Q: What does r²SCAN give for triclinic Li<sub>2</sub>ZnW<sub>2</sub>O<sub>8</sub> in P-1 (for T = 300 K)?
A: The frequency below which heat is carried (50%) is 64 cm-1 and the frequency below which heat is carried (90%) is 320 cm-1.

Q: What does r²SCAN give for Ba2UO2(PO4)2 in P-1 (at 300 K)?
A: The frequency below which heat is carried (50%) is 33 cm-1 and the frequency below which heat is carried (90%) is 110 cm-1.

Q: What does r²SCAN give for calcium metagermanate wollastonite (for T = 300 K)?
A: The frequency below which heat is carried (50%) is 46 cm-1 and the frequency below which heat is carried (90%) is 157 cm-1.

Q: What does r²SCAN give for Ca2YW2O8(AsO4) in I41/a (at 600 K)?
A: The frequency below which heat is carried (50%) is 63 cm-1 and the frequency below which heat is carried (90%) is 367 cm-1.

Q: What does r²SCAN+U give for bilayer Ruddlesden–Popper La-327 in Cmcm (for T = 300 K)?
A: The frequency below which heat is carried (50%) is 80 cm-1 and the frequency below which heat is carried (90%) is 515 cm-1.

Q: What does r²SCAN+rVV10 give for rhombohedral CaMgTe<sub>2</sub> in R-3m (for T = 300 K)?
A: The frequency below which heat is carried (50%) is 52 cm-1 and the frequency below which heat is carried (90%) is 102 cm-1.

Task: estimate the r²SCAN+rVV10 result for orthorhombic BaCaMgP<sub>2</sub> in Cmc2<sub>1</sub> (for T = 300 K).
Answer: frequency below which heat is carried (50%) 46 cm-1 and frequency below which heat is carried (90%) 192 cm-1

Q: What does r²SCAN give for orthorhombic Sr<sub>3</sub>Cu<sub>2</sub>O<sub>5</sub> in Immm (for T = 300 K)?
A: The frequency below which heat is carried (50%) is 77 cm-1 and the frequency below which heat is carried (90%) is 218 cm-1.

Task: estimate the r²SCAN result for ZnSnAsP in Cc (at 600 K).
Answer: frequency below which heat is carried (50%) 36 cm-1 and frequency below which heat is carried (90%) 87 cm-1

Task: estimate the r²SCAN result for monoclinic aluminium sulphide (Al<sub>2</sub>S<sub>3</sub>) in Cc (for T = 600 K).
Answer: frequency below which heat is carried (50%) 62 cm-1 and frequency below which heat is carried (90%) 156 cm-1

Task: estimate the r²SCAN result for orthorhombic SrMgSi in Pnma (for T = 600 K).
Answer: frequency below which heat is carried (50%) 52 cm-1 and frequency below which heat is carried (90%) 165 cm-1

Task: estimate the r²SCAN+U result for 6H-perovskite Ba<sub>3</sub>FeRu<sub>2</sub>O<sub>9</sub> (for T = 600 K).
Answer: frequency below which heat is carried (50%) 58 cm-1 and frequency below which heat is carried (90%) 189 cm-1

Q: What does r²SCAN give for tetragonal SiS2 in I-42d (at 300 K)?
A: The frequency below which heat is carried (50%) is 78 cm-1 and the frequency below which heat is carried (90%) is 186 cm-1.

Q: What does r²SCAN give for triclinic AgMg<sub>2</sub>WO<sub>6</sub> in P1 (for T = 300 K)?
A: The frequency below which heat is carried (50%) is 52 cm-1 and the frequency below which heat is carried (90%) is 129 cm-1.

Task: estimate the r²SCAN+U result for triclinic FeB<sub>2</sub>O<sub>4</sub> in P-1 (for T = 300 K).
Answer: frequency below which heat is carried (50%) 115 cm-1 and frequency below which heat is carried (90%) 471 cm-1

Task: estimate the r²SCAN+U result for trigonal YCrTeO<sub>6</sub> in P-31c (for T = 300 K).
Answer: frequency below which heat is carried (50%) 78 cm-1 and frequency below which heat is carried (90%) 197 cm-1